crystal	space group	system	theory	remark	result
TiBe	Pm-3m	-	DFT (PBEsol)	-	density 3.85 g/cm³; energy above competing phases -1 meV/atom; states at Fermi level 0.22 per eV per atom
(33-1)-oriented C12Cd11KN24 surface	C2/m, no. 12	-	r2SCAN meta-GGA	-	work function 5.26 eV
LaCo2Ga5	Immm	interstitial H	r2SCAN meta-GGA	-	binding energy of one added H atom 0.09 eV; volume that one added H atom takes up 2.7 Å³; change of the cell's net moment with one H atom added 0.00 μB
In2OY4	I4/mmm, no. 139	-	r2SCAN meta-GGA	-	share of the equilibrium shape on {001} 32 %
Ca2F7Rb3	P42/mnm, no. 136	-	r2SCAN meta-GGA	-	hole self-trapping energy 1.90 eV; depth of the self-trapped hole's level 4.73 eV
Fe3Li4Mn3Nb2O16	P1, no. 1	-	r2SCAN meta-GGA	-	formation energy -2.23 eV per atom
LaY7O12	C2/c	-	HSE06 hybrid DFT	-	calculated least direct gap 5.64 eV; density 5.20 g/cm³; energy above competing phases 13 meV/atom
Ba4O5Sr	I4/m, no. 87	-	r2SCAN meta-GGA	-	volume 20.5 Å³ per atom
B2 LuAu	Pm-3m	-	r2SCAN meta-GGA	-	bulk modulus 106 GPa
RhAs2	P21/c	-	vdW-DF-cx	-	volume 17.3 Å³ per atom
(100)-oriented GaN3Zr6 surface	P21/m, no. 11	-	r2SCAN meta-GGA	-	work function 3.83 eV
Bi4S3Te3	R3m, no. 160	-	r2SCAN+rVV10	-	energy of the cheapest swap of two unlike atoms 1.35 eV
ErPt7	Fm-3m	-	r2SCAN meta-GGA	4f levels left out	calculated band gap 0.00 eV
Cu16Ge8MgS32Zn7	P-42m, no. 111	-	r2SCANh	-	calculated band gap with spin-orbit coupling 1.54 eV; density 4.33 g/cm³; energy above competing phases 3 meV/atom
(010)-oriented MgS3Zn2 surface	Cc, no. 9	-	r2SCAN+rVV10	-	surface energy 0.71 J/m²
Cu3LiNi2	P4mm, no. 99	-	r2SCAN+rVV10	the magnetic order is undecided	largest atomic moment 0.67 μB; magnetisation 0.21 T; size of the spin polarisation at Fermi level 44 %; lead of parallel spins over the best other order 2 meV per magnetic atom